DFT results

PBEsol (partly with r²SCAN force constants) + T-matrix and Boltzmann transport run on 4H-SiC (space group P63mc), Al on C's site, 4H polytype, hexagonal (h) C site, charge +3, 2 unpaired electrons, Al relaxed off the site, like an interstitial beside a vacancy, no free-carrier scattering, averaged over directions (remark: the same calculation in r2SCAN missed its lab check on dopants that give free carriers; the defect's scattering is probably a little low; leaves out scattering by the defect's spin or reorientation; from a small supercell, whose images affect the defect strongly) finished: defect concentration for a 10% reduction in lattice thermal conductivity at 300 K = 1.2e+18 per cm³, defect concentration for a 50% reduction in lattice thermal conductivity at 300 K = 2.2e+19 per cm³